Calculated properties

Within DFT-PBE, BaHfO2F2 (space group R3m, no. 160) (at 1.5 GPa) is found to have a relative volume variation of -1.293 %.
Within DFT-PBE, ScGaAl2O6 (space group R3, no. 146) is found to have a hole effective mass mh* harmonically averaged over directions of 1.686 m₀, a Voigt–Reuss–Hill shear modulus of 99.91 GPa, an isotropic Young's modulus in the Voigt–Reuss–Hill (VRH) scheme of 257.3 GPa, a C11 of 367.3 GPa and a C12 of 160.6 GPa.
Within PBE+D3(BJ), MoTiSTe3 (space group P3m1, no. 156) is found to have a formation energy per atom of -0.63 eV atom⁻¹.
chalcopyrite CdSnAs2 (space group I-42d) was studied in DFT (LDA), where its V/N equals 27.2 Å^3/atom.
GaBNAs (space group P-6m2, no. 187) was studied in DFT (LDA), where its V/N equals 16.5 Å^3/atom.
Within PBE+D3(BJ), ScLiH2F2 (space group R3m, no. 160) is found to have a formation energy per atom of -1.90 eV atom⁻¹.
Sc3InAl2N6 (space group C2, no. 5) (-1% uniaxial deformation along [001]) was studied in rev-vdW-DF2, where its CBM effective mass equals 0.47 m₀.
Within SevenNet-l3i5 (machine-learned potential), K2SeO (space group P63mc, no. 186) (remark: doubtful: it relaxed to a cell whose proportions differ from the given one's by over 8%) is found to have a V/N of 26.1 Å^3/atom.
Within PBE+D3(BJ), InBAsSb (space group R3m, no. 160) is found to have a formation energy per atom of 0.14 eV atom⁻¹.
Within DFT-PBEsol, Y2Sc3N5 (space group Immm, no. 71) is found to have a bulk modulus of 190 GPa.
Within PBE0, ordered Si0.5Ge0.5 (space group Ama2, no. 40) (+1.6% uniaxial deformation along [100]) is found to have a calculated minimum direct band gap of 1.658 eV.
Within PBE0@PBE, a free-standing 2D crystal of Hf3S4Se2 (uniaxial strain εyy = +0.5%, y in-plane and ⊥ shortest lattice vector) is found to have a calculated minimum direct band gap of 2.696 eV.